First-principles data

Formula  Space group  System  Functional  Result
Fe2P-type Pt₂Ge  -  -  DFT-PBE  formation energy -0.35 eV/atom
Li  Fm-3m  (001) surface, 17.2 Å film  DFT (r2SCAN)  density of states within about 0.2 eV of the Fermi level 0.469 states/eV per atom
(112̄0) hexagonal Ca1 Ga2 P2 surface  P6₃/mmc  3.9 Å thick layer  DFT-PBE  ionization energy 3.83 eV
(010) orthorhombic Ca1 Sn1 surface  Cmcm  16.9 Å thick layer  PET-OMat-S (machine-learned potential)  surface energy 0.38 J/m2